- reduced-density amorphous InGaZnO4 (ρ = 5.53 g cm⁻³), Zn atom (bonded to 4 O at 1.99 to 2.11 Å), undefected host, quenched structure no. 3: HSE06 on r2SCAN geometries (remark: such values missed their lab check; a learned potential made the glass) nuclear quadrupole coupling constant C_Q of ⁶⁷Zn -12.0 MHz